According to PBEsol, a sheet of MnI2 (+1% uniaxial strain along a shortest lattice vector) (remark: doubtful) has a CBM effective mass of 0.96 m_0.
At the PBE level, Mn3FeSb4 in P2/m shows a mean bond length between the Sb site and its 8 nearest neighbours of 2.919 Å.
According to PET-OMat-S+D3(BJ) (machine-learned potential), SnSSe in P3m1 (P3m1 order with 10% unlike pairs) has a volume of 24.1 Å3/atom.
At the PBE level, FeB-type TiSi in Pnma shows a volume of 14.9 Å3/atom.